DFT results

With optB88-vdW//rev-vdW-DF2, we obtain for the reaction tmeda* + O* → CH3N(CH3)CH2CHN(CH3)CH3* + OH* on Ni(111) (tmeda: tetramethylethylenediamine) (remark: not checked against measurements) a reaction energy (each species adsorbed separately) of 0.04 eV. With r²SCAN + a Boltzmann size-effect model, we obtain for D022 Al3Ta (I4/mmm) ((001) top surface, current in that plane and perpendicular to [100], single crystal with fully diffuse surfaces, D022 structure) (remark: not checked against measurements; its bulk resistivity comes from a calculation that missed its lab check) a thin-film resistivity at 295 K (5 nm thick) of 57.2 μΩ cm, a thin-film resistivity at 295 K (10 nm thick) of 41.5 μΩ cm and a thin-film resistivity at 295 K (20 nm thick) of 32.8 μΩ cm.